DFT results

| Crystal | Symmetry | Case | Functional | Remark | Result |
|---|---|---|---|---|---|
| ordered CdTe0.5Se0.5 | Cm, No. 8 | +1.5% axial strain in the [010] direction | vdW-DF-cx | - | hole conductivity effective mass (directional harmonic mean) 0.179 m_e; strain energy per atom 0.573 meV per atom; stress along the uniaxial loading direction (positive for tension) 0.406 GPa |
| Ti2N2O | Cmc21, No. 36 | - | AM05 | doubtful | hole conductivity effective mass (directional harmonic mean) 1.734 m_e |
| ordered Hf0.5Zr0.5O2 | R-3m, No. 166 | - | r2SCAN meta-GGA | - | hole conductivity effective mass (directional harmonic mean) 0.706 m_e |
| Pb2SbNbO6 | Amm2, No. 38 | - | r2SCAN meta-GGA | - | hole conductivity effective mass (directional harmonic mean) 0.439 m_e |
| Ti2SnPb3O9 | Cmmm, No. 65 | - | DFT (PBEsol) | doubtful | hole conductivity effective mass (directional harmonic mean) 0.482 m_e |
| AlScO3 | P3m1 | - | DFT (PBEsol) | doubtful | hole conductivity effective mass (directional harmonic mean) 2.703 m_e |
| calcium nitride fluoride (Ca2NF) | P-3m1, No. 164 | - | DFT (PBEsol) | doubtful | hole conductivity effective mass (directional harmonic mean) 5.359 m_e |
| InScAlN3 | Imm2, No. 44 | - | DFT (PBEsol) | - | hole conductivity effective mass (directional harmonic mean) 0.520 m_e |
| beta-NaFeO2-type zinc germanium nitride | - | -1.5% (001) biaxial strain | DFT (PBEsol) | - | hole conductivity effective mass (directional harmonic mean) 0.480 m_e; strain energy per atom 7.066 meV per atom; mean in-plane normal stress in the tension-positive convention -6.292 GPa |
| HgSO4 | F-43m | at 4 GPa | TPSS | - | hole conductivity effective mass (directional harmonic mean) 5.138 m_e |
| ordered Sn0.5Ge2.5N4 | I-4, No. 82 | - | DFT (PBE) | doubtful | hole conductivity effective mass (directional harmonic mean) 1.609 m_e |
| Ga2BAl3N6 | P31m, No. 157 | -1% (0001) biaxial strain | DFT-LDA | - | hole conductivity effective mass (directional harmonic mean) 0.612 m_e |